crystal & case & theory & remark & O–Si distance between the reacting atoms in the transition state [angstrom] & C–N distance between the reacting atoms in the transition state [angstrom] & Si–N distance between the reacting atoms in the transition state [angstrom] \\
\hline
amorphous Si3N4 with 4.3 NH2 and 4.3 NH per nm² & reaction Mo(CO)6 → MoC6O6(NH2)* (in which the surface's Si-N bond parts, with what it took from the surface in brackets) at a full inhibitor layer of hexafluoroacetylacetone (enol) (bound by Hhfac + NH2* → C5HO2F6* + NH3; 1.7 per nm²), 1.16 nm² cell & r²SCAN+rVV10 & one patch of a glass that a learned potential made; the slab has a lower form & 2.17 & 1.49 & 1.98 \\